Simulation summary

MoN (I4/mmm) by PET-MAD-S 1.6 (machine-learned potential) (remark: doubtful: it includes the strain energy of another functional's geometry) → energy difference ΔE with respect to the P63mc phase 282.9 meV/atom
SnS2 (I-42d) by optB88-vdW (remark: doubtful: it includes the strain energy of another functional's geometry) → energy difference ΔE with respect to the P63mc phase 93.70 meV/atom
rock-salt ZnS (Fm-3m) by DFT (PBE) → energy difference ΔE with respect to the P63mc phase 317.1 meV/atom
3C-carborundum (No. 216) by DFT (r2SCAN) → energy difference ΔE with respect to the P63mc phase 1.04 meV/atom